Simulation summary

Formula, Symmetry, System, Theory, Remark, Result
In2Al2P3As, "P-4m2, #115", -, LDA, -, lowest zone-centre optic mode frequency (negative when imaginary) 50.52 cm⁻¹
Be3CdS3Se, "R3m, #160", -, PET-MAD-S 1.6+D3(BJ) (machine-learned potential), -, lowest zone-centre optic mode frequency (negative when imaginary) 46.72 cm⁻¹; lattice thermal conductivity (κxx + κyy + κzz)/3 at 300 K 12.46 W m⁻¹ K⁻¹; phonon thermal conductivity perpendicular to the c-axis at 300 K 16.89 W m⁻¹ K⁻¹; c-axis κ_lat at 300 K 3.597 W m⁻¹ K⁻¹; Tr(κL)/3 at 300 K with zero isotopic mass variance 12.86 W m⁻¹ K⁻¹
GaAl2N3, "Imm2, #44", -, r²SCAN, -, "volumetric mass density 4.270 g/cm3; average nearest-neighbor distance 1.896 Å; lattice parameter a 3.122 Å; b-axis lattice constant 9.364 Å; unit-cell parameter c 4.409 Å; ⟨dNN⟩ (N site, 4-fold coordination) 1.911 Å"
CaRu2SiP, "I4mm, #107", -, PBEsol, -, atomic volume 16.0 Å³/atom
rock-salt gallium(II) telluride, -, uniaxial [111] strain of -3%, revTPSS, -, DOS within ~0.2 eV of EF 0.397 states/eV per atom; mean Fermi velocity ⟨vF⟩ 11.34 10⁵ m/s; strain-induced change in total energy 2.472 meV per atom; stress along the uniaxial loading direction (positive for tension) -1.290 GPa
SrCa2In2As4, "C2/m, #12", -, SOGGA11, -, harmonic mean of the directional hole effective masses 0.310 m_0
CaIn4Bi2, "C2/m, #12", -, vdW-DF3-opt2, -, DOS within ~0.4 eV of EF 0.495 states/eV per atom
TaMnIrRh, "Pmmm, #47", -, HSEsol, doubtful: it relaxed to a cell whose proportions differ from the given one's by over 8%, DOS within ~0.4 eV of EF 0.320 states/eV per atom; spin polarization P close to the Fermi level -68.73 %; Γ-point frequency of the computational cell's topmost phonon branch 264.7 cm⁻¹; highest spin magnetic moment among all atomic sites 4.070 μB; ΔH_mix relative to TaMnIr2 (P4/mmm) and TaMnRh2 (P4/mmm) -5.413 meV per atom
NbMo3S8, R3m, -, r²SCAN+D3(BJ), -, atomic volume 18.0 Å³/atom
Sr3SSe2, "P-3m1, #164", P = 1 GPa, r²SCAN, -, relative change in volume ΔV/V0 -2.015 %
ScTiCu4ZnAl, P4/mmm, -, HISS, -, DOS within ~0.2 eV of EF 0.248 states/eV per atom
TiIrRhGa, "F-43m, #216", -, MS0, -, ΔHf -0.87 eV/atom